Simulation summary

Calculations on an As substitutional (As_{Si}) in Si (q = +1) with DFT (PBEsol) yield a distance from As to Si (the 4 nearest Si) of 2.42 Å and a stretching force constant between As and Si (the 4 nearest Si) of 6.2 eV/Å².